Simulation summary

Calculations on the (11-20) surface plane of L11 CuNi (7.4-Å-thick slab) with EAM (force field) yield a surface energy of 2.78 J/m2.

With PBEsol, we obtain for Ru3Pd [Pm-3m] a lattice constant a of 3.788 Å, a density of 12.51 g/cm³, a mean distance to the nearest neighbour of 2.679 Å and a shortest distance between two atoms of 2.679 Å.

With r2SCAN, we obtain for the (001) surface of Nb5Te4 [I4/m] (3.6 Å film) a work function of 4.09 eV.

Calculations on BaPbS2 [R-3m] with PBEsol yield an elastic constant C33 of 76.64 GPa and an elastic constant C44 of 41.40 GPa.

Calculations on a neutral Si vacancy in HfSiO4 [I41/amd] (36-atom cell) with PBE yield a net spin moment of the cell of 4 μB and a largest spin moment on one atom of 0.760 μB.

With optB88-vdW, we obtain for a sheet of NbSnS4 [P2/m] (3 layers) a work function of 6.19 eV.

With PET-MAD-S 1.6 (machine-learned potential), we obtain for Zn6Cd3Mg3Se11S [P31m] a volume of 24.8 Å³/atom.

With rVV10, we obtain for BiZnK [P4/nmm] (remark: doubtful: it includes the strain energy of another functional's geometry) a formation energy of -0.27 eV/atom.